Simulation summary

1. Ag3Al (Pm-3m): MACE-MPA-0 (machine-learned potential) (remark: without LO-TO splitting) highest zone-center phonon 179 cm-1